Computed values

Calculations on Ge(110) with a full top-site H termination (one H per top Ge atom) after adsorbing 4.4 HF per nm² (1.36 nm² cell) with RPBE//r²SCAN+rVV10 (remark: a rebuilt layer, which a real surface needn't reach; r2SCAN+rVV10 missed its lab check on level shifts) yield a modification-induced vacuum level shift, measured against the potential deep inside the slab of 0.51 eV.

Calculations on a Ga atom (neighbours O at 1.83, 1.87 and 1.87 Å; H at 1.69 Å; nearest metal Ga at 2.99 Å; 1.69 Å from the defect) at an O vacancy holding one H (charge +1; as H on metal; the missing O was bonded to 3 Ga; nearest metals Ga at 1.7 Å, Ga at 1.9 Å, Ga at 2.8 Å, Ga at 2.9 Å and Ga at 3.2 Å) in amorphous Ga$_{2}$O$_{3}$ with DFT (r2SCAN) (remark: not checked against measurements; a learned potential made the glass; without the cell's charged background, about 0.2 eV higher per unit of positive charge; with the core hole its sign may differ) yield an initial-state chemical shift of the Ga 1s binding energy from its mean in the defect-free film of 0.42 eV and an initial-state Ga 1s core-level binding energy shift relative to the same atom in the defect-free structure of 0.43 eV.

Calculations on an F atom (bonded to Ti of the surface; one of 2 alike) of reacted NF3 (split into NO (with O from the slab, with no bond to the surface) and 3 × F (on Ti)) on OH-terminated anatase TiO$_{2}$(001) (4.7 terminal OH nm⁻²) (coverage 0.78 per nm²) with r²SCAN ΔSCF on r²SCAN+rVV10 geometries (remark: its lab check passed, but had no case like this; the real surface's full reconstruction is left out; other products may be lower) yield an E$_{B}$(F 1s) (adsorbate-free surface E$_{vac}$ = 0, calibrated to one experimental line) of 689.95 eV.

With rev-vdW-DF2, we obtain for an ordered monolayer of the alkene C12H7F17 (C-H* + R-CH=CH2 → C-CH2CH2R*, R = 1H,1H,2H,2H-perfluorodecyl) on diamond(111) fully terminated by H, one H per top-layer C atom (2.61 molecules per nm², 1 per cell) (remark: not checked against measurements) a reaction energy per molecule relative to the uncoated surface and gas-phase molecules (negative = favorable) of -0.90 eV and a SAM formation energy per area vs the unfunctionalized surface and gas-phase precursor (favorable when negative) of -2.3 eV/nm².

With LAK on r²SCAN geometries, we obtain for an In atom (bonded to 6 O at 2.07 to 2.36 Å) in amorphous In-Ga oxide (In:Ga = 1:1) (defect-free, quenched sample 8) (remark: such values missed their lab check, which had only other elements; a learned potential made the glass) a ¹¹⁵In quadrupolar coupling constant C_Q of 179 MHz.

Calculations on a Si vacancy near the SiO$_{2}$/Si$_{0.5}$Ge$_{0.5}$(001) interface (Si$_{0.5}$Ge$_{0.5}$ strained to Si) (4.9 Å into the Si0.5Ge0.5 from interface 1, at a site bonded to 2 Ge + 2 Si, Fermi level at the VBM of Si0.5Ge0.5, against Si) with hybrid DFT (HSE06) (remark: one site in one model; not checked against measurements) yield an E^f (q = +1) of 3.73 eV.

Calculations on C at the As position neighboring Be at the B position ($\mathrm{C_{As}}$–$\mathrm{Be_{B}}$) in cubic BAs (F-43m, no. 216) (in its lowest form at each charge) with DD-r²SCAN (remark: the pair may not be bound; not checked against measurements) yield a lowest principal elastic dipole moment at charge -2 and E$_{F}$ = E$_{v}$ (positive sign: defect expands the lattice) of -10.6 eV, an elastic dipole P$_{mid}$ (intermediate eigenvalue, positive for outward expansion of the crystal), charge -2, E$_{F}$ = VBM of -10.6 eV and a highest principal component of the elastic dipole tensor, P$_{max}$ (charge state -2, Fermi level at the valence band maximum, positive for expansion of the host) of -7.3 eV.

Calculations on the dissociation of adsorbed SiH$_{4}$ into adsorbed SiH$_{3}$ and adsorbed H on the Si-terminated (011) surface of PtSi (b < a < c setting) precovered with 17.7 Pt per nm² (1.58 nm² cell) with rev-vdW-DF2 (remark: not checked against measurements; an adsorbed state may be short-lived; it may split as it lands; a bond is so stretched that an adsorbate may be little more than its pieces) yield a ΔE$_{rxn}$ (species adsorbed separately) of -1.86 eV.

Calculations on the gas-phase abstraction Mo((CH3)3CN)2(N(CH3)2)2 + H → Mo((CH3)3CN)2(CH3NCH2)(N(CH3)2) + H2 with ωB97X-D3(BJ) yield a charge on Mo in the first product from Hirshfeld population analysis of 0.75 e, a distance between the two newly bonded H atoms in the second product of 0.76 Å and a Mayer bond order of the new H-H bond in the second product of 1.00.

With r²SCAN+rVV10, we obtain for a free-standing (101) film of 12 cation layers cut from polar orthorhombic (Pca21) Hf0.5Zr0.5O2 (polar axis c, Hf and Zr in alternate planes, 1×2 cell, with 1 × (O²⁻ added on the positive face and O²⁻ taken off on the negative face) per 74 Å² cell) (remark: not checked against measurements) a surface stress along the 5.04 Å cell edge (tensile positive) of -1.03 N/m, a surface stress perpendicular to the 5.04 Å cell edge (tensile positive) of 5.19 N/m and an absolute shear surface stress along the 5.04 Å lattice vector of 0.11 N/m.

Calculations on an O atom (of a hydroxyl; neighbours Ga at 1.96 Å (which has 5 O), Ga at 1.97 Å (5 O); H at 1.005 Å; 1.01 Å from the defect) at interstitial H (charge +1; as a hydroxyl; nearest metals Ga at 2.3 Å, Ga at 2.4 Å, Ga at 2.5 Å, Ga at 2.6 Å and Ga at 3.4 Å) in amorphous gallium zinc oxide with an atomic Ga:Zn ratio of 5:1 with LAK with a full core hole on r²SCAN geometries (remark: such values missed their lab check; a learned potential made the glass; includes a lasting rearrangement of the glass) yield a shift in the O K-edge absorption threshold with respect to the same atom without the defect of 1.62 eV and a shift in the center of gravity of the O K-edge absorption relative to the same atom without the defect of 1.02 eV.

With r²SCAN molecular dynamics, we obtain for one impact of a neutral 25 eV Ar atom on reconstructed bare monoclinic HfO$_{2}$(001) (incident along the normal, aimed at a point 0.1 Å from the highest Hf atom, on a line that passes 1.72 Å from O at the top and 0.10 Å from Hf 0.9 Å below the top, slab at 0 K, depths below the host's highest atom, negative above it) (remark: one trajectory, not a mean) a slab kinetic energy at 1.2 fs of 0.00 eV, a slab kinetic energy at 7.1 fs of 0.00 eV, a slab kinetic energy at 13 fs of 0.00 eV, a slab kinetic energy at 18.9 fs of 0.04 eV, a slab kinetic energy at 26.2 fs of 0.63 eV and a slab kinetic energy at 30.2 fs of 3.17 eV.

With DFT-LDA, we obtain for an untwisted (0°) bilayer of MgCl$_{2}$ atop SnS$_{2}$ with the stacking sequence AbC AbC (sites lettered from the bottom, anions in capitals, strained to a common lattice) (remark: not checked against measurements) a valence band maximum with respect to the top-surface vacuum level of -6.697 eV and an E$_{C}$ − E$_{vac}$,top of -5.227 eV.

Calculations on an ordered monolayer of the phosphonic acid C11H26NO3P (R-PO(OH)2 → RPO3H* + ½ H2, R = 11-aminoundecyl) on bare Rh(111) (3.22 molecules per nm², 1 per cell) with r²SCAN+rVV10 on rev-vdW-DF2 geometries (remark: this kind of calculation missed its lab check; such changes were mostly too negative) yield a coating-induced work function change of -1.92 eV.

With rev-vdW-DF2, we obtain for the band of the bend of OH bonded to three Al (the higher in wavenumber of 2 such; one mode per cell) at the reacting site after the step O-SiMe3* + AlMe3 → O-AlMe2* + SiMe4 (earlier: SiMe3(NMe2) binds at O-H and loses NMe2 as HNMe2) on hydroxylated α-Al2O3(0001), with 15.3 bridging OH per nm² (1.4 nm² cell) (remark: not checked against measurements; the product may have lower forms) an IR band intensity per simulation cell (electric field along the surface normal) of 27 km/mol.

Calculations on a bilayer of GaSe-type GaInS2 (S-In-Ga-S from the bottom) on PtSe2 in AbC BccB stacking (sites lettered from the bottom, anions in capitals, strained to a common lattice) with HSE06 on r²SCAN+rVV10 geometries (remark: not checked against measurements) yield a theoretical band gap of 1.96 eV.